According to r2SCAN ΔSCF on r2SCAN+rVV10 geometries, an N atom (in C4H12NSi; bonded to 2 C and Si; accepting an H bond from O) of the adsorbed product of the step O-H* + SiMe2(NMe2)2 → O-SiMe2(NMe2)* + HNMe2 on (101) face of alpha-cristobalite SiO<sub>2</sub> carrying 4.9 hydroxyls per square nanometre as single silanols (0.61 nm⁻² coverage) (remark: not checked against measurements; the product may have lower forms) has a nitrogen 1s core-level shift (CLS) vs. the N atom with 2 C and one Si as nearest neighbours in the free SiMe2(NMe2)2 molecule of 0.92 eV, an initial-state shift ΔE<sub>init</sub>(N 1s) relative to N bonded to 2 C and Si in a free SiMe2(NMe2)2 molecule of 1.57 eV and a final-state effect on the nitrogen 1s binding energy shift measured from N with 2 C and one Si as bonded neighbours in Me2Si(NMe2)2 vapour of -0.65 eV.

According to HSE06 on r2SCAN geometries, an O atom (bonded to 1 In, 1 Ga and 2 Zn; 3.91 Å from the defect) at interstitial H (charge -1; as a hydroxyl; nearest metals Ga at 2.2 Å, Zn at 2.3 Å, Ga at 2.7 Å, Ga at 2.7 Å and In at 3.0 Å) in amorphous InGaZnO4 (remark: such values missed their lab check; a learned potential made the glass; metals trap two of the electrons, and in HSE06 such forms are almost never as stable as charge +1) has a ¹⁷O QCC (C_Q) of -2.48 MHz.

According to one-shot HSE06 on r2SCAN+rVV10 orbitals and geometries, a freestanding ZrO<sub>2</sub> membrane with (100) faces and 6 cation layers, derived from the antipolar orthorhombic Pbca polymorph (HCl adsorbed on both surfaces at 2 per 27 Å² each, indexed to lattice parameters 10.1, 5.3 and 5.1 Å) (remark: not checked against measurements) has a surface energy per unit area (mean of both faces, relative to the crystal and free HCl at 0 K) of -0.17 J m⁻², a relative energy (references: bulk monoclinic P21/c and free HCl, 0 K) of 6.6 meV per cation, a ΔE<sub>bulk</sub> of the parent phase relative to the m-phase (P21/c) of 54.5 meV per cation and a total-energy change on adsorption per HCl added to the pristine slab (negative if stabilizing) of -1.609 eV.

At the ωB97M-V//r2SCAN+rVV10 level, the reaction Al(OCH3)3* + 3 H* (on O) → Al vacancy holding 3 H + Al(OCH3)3(g) at a top Al atom (originally bonded to 3 O) on amorphous Al<sub>2</sub>O<sub>3</sub> at zero adsorbate coverage (1.11 nm² surface cell) (remark: not checked against measurements; one patch of a glass that a learned potential made) shows an etch product desorption energy of 4.31 eV.

According to PBE0-D3(BJ)//ωB97X-D3(BJ), gaseous Ni(acac)2 (acac: acetylacetonate) (remark: a ground state's spin is unsure) has a singlet–triplet energy difference (singlet minus triplet) of 3.9 kJ/mol.

At the GGA-PBEsol level, carbon interstitial at a screw dislocation with Burgers vector b = 1/2⟨111⟩ in tungsten (space group Im-3m, no. 229) (dislocation with b = 1/2⟨111⟩ lying along ⟨111⟩, defect–image distance 8.2 Å along the line) (remark: the same calculation in r2SCAN missed its lab check) shows a binding energy to the dislocation (positive = attractive) of 1.72 eV.

According to r2SCAN+rVV10, the reaction Si-O + H2O → Si-OH + H-O of one molecule with one Si-O bond in phosphorus-doped oxide (PSG) with 1 P per 8 Si (Si<sub>32</sub>P<sub>4</sub>O<sub>74</sub> cell) (at one typical 1.62 Å bond of the attacked SiO4 unit, leaving O shared by 2 Si with a bond angle of 137°, transition-state values) (remark: the glass is a bond-switching model) has a net atomic charge on the attacked Si (Bader) of 3.25 e, a leaving O Bader charge of -1.54 e, a partial charge (Bader) on the molecule's O of -1.40 e and a Bader charge on the transferred H atom of 0.66 e.

At the r2SCAN on HSE06 geometries level, the O interstitial neighboring an O substitutional on N in β-silicon nitride (space group P6<sub>3</sub>/m, no. 176) (charge 0, spin 1/2, on the N site with 3 Si at a mean 1.73 Å, about Cs symmetry, nucleus: Si with 4 N at 1.71 to 1.77 Å, 2.92 Å from the atom with the most spin, mean of 2 alike) (remark: the isotropic part lacks core polarization) shows an isotropic hyperfine interaction with the ²⁹Si nucleus of 9.34 MHz and a ²⁹Si anisotropic hyperfine parameter b (with A∥ = a + 2b) of -0.84 MHz.

At the r²SCAN level, Bi at the Cu Σ3 (111)[1-10] symmetric tilt GB (fcc) (Γ = 1/0.66 atoms/nm²) (remark: this method missed its lab check) shows a segregation energy at the most stable site, relative to a substitutional site in bulk Cu (negative = favorable segregation) of 0.03 eV.

According to r2SCAN+rVV10, the reaction Hf(NMe2)4 → C8H23HfN4* + H* (by C-H scission; Hf(NMe2)4 = tetrakis(dimethylamido)hafnium) on bare Mo(110) (1.12 nm² cell) has a d<sub>TS</sub>(C–H) of the bond cleaved in the reaction of 1.51 Å, a lower limit on the imaginary-mode wavenumber at the TS of 1113 cm⁻¹ and a zero-point energy correction to the transition-state energy relative to the separated reactants of -0.14 eV.

At the r2SCAN + transition-state theory with r2SCAN vibrations level, the Lu vacancy on Lu-terminated C15 Al2Lu(100) (ideal cut, lowest-energy termination) (remark: this method missed its lab check on pure metals' adatoms; a lower path may exist; uses lower magnetic states in which it wasn't relaxed; this ideal face wouldn't be stable in equilibrium) shows a log10 D<sub>slow</sub> (defect diffusivity in cm²/s along the slower of two orthogonal surface axes, 300 °C) of -26.5.

According to GGA-PBEsol, interstitial H in a stack of orthorhombic Hf0.5Zr0.5O2 between W(001) electrodes with 6.0 more O per nm² (0.9 angstrom from the electrode's outer atomic plane at interface no. 2, 7.5×10¹³ per square centimetre) (remark: one site in one model) has a Bader electron transfer from the defect to the electrode of -0.31 and a Bader charge on H of -0.40 e.